DFT results

We ran PET-OMat-S (machine-learned potential) on WMoC in #119 and found that its heat of formation is -0.01 eV atom⁻¹.
When GeSi5 in #119 (-1.5% biaxial strain in the (110) plane) is calculated with Tersoff (force field), the volume is 20.1 Å³/atom.